{"formula": "BiCoSe", "sg": "Pmn21", "xc": "HSE06 hybrid DFT", "largest absolute integrated magnetization in any Co atomic sphere [μ_B]": 1.13}
{"formula": "Sr2CuUO6", "sg": "C2/m", "xc": "HSE06 hybrid DFT", "largest absolute integrated magnetization in any Cu atomic sphere [μ_B]": 0.74}
{"formula": "FePdCl6", "sg": "C2/c", "xc": "HSE06 hybrid DFT", "largest absolute integrated magnetization in any Fe atomic sphere [μ_B]": 4.08, "largest absolute integrated magnetization in any Pd atomic sphere [μ_B]": 0.55, "largest absolute integrated magnetization in any Cl atomic sphere [μ_B]": 0.26}
{"formula": "FrK2PtO2", "sg": "Pnnm", "xc": "HSE06 hybrid DFT", "largest absolute integrated magnetization in any Pt atomic sphere [μ_B]": 0.43, "largest absolute integrated magnetization in any O atomic sphere [μ_B]": 0.21}
{"formula": "CaVMoO6", "sg": "Cc", "xc": "HSE06 hybrid DFT", "largest absolute integrated magnetization in any V atomic sphere [μ_B]": 0.72}
{"formula": "AgMnIrCl6", "sg": "P-31c", "xc": "HSE06 hybrid DFT", "largest absolute integrated magnetization in any Mn atomic sphere [μ_B]": 4.50}
{"formula": "CuFeAsO6", "sg": "C2/c", "xc": "HSE06 hybrid DFT", "largest absolute integrated magnetization in any Fe atomic sphere [μ_B]": 2.60, "largest absolute integrated magnetization in any Cu atomic sphere [μ_B]": 0.79}
{"formula": "MnIn2Br4", "sg": "Fddd", "xc": "HSE06 hybrid DFT", "largest absolute integrated magnetization in any Mn atomic sphere [μ_B]": 4.41}
{"formula": "RbNa2HgF8", "sg": "P-1", "xc": "HSE06 hybrid DFT", "largest absolute integrated magnetization in any Hg atomic sphere [μ_B]": 0.61, "largest absolute integrated magnetization in any F atomic sphere [μ_B]": 0.48}
{"formula": "Na2MgNiF6", "sg": "P21/c", "xc": "HSE06 hybrid DFT", "largest absolute integrated magnetization in any Ni atomic sphere [μ_B]": 1.77}
{"formula": "KEuMnO3", "sg": "Cmcm", "xc": "HSE06 hybrid DFT", "largest absolute integrated magnetization in any Eu atomic sphere [μ_B]": 5.94, "largest absolute integrated magnetization in any Mn atomic sphere [μ_B]": 3.78}
{"formula": "AgFeMo2O8", "sg": "C2/c", "xc": "HSE06 hybrid DFT", "largest absolute integrated magnetization in any Fe atomic sphere [μ_B]": 4.05}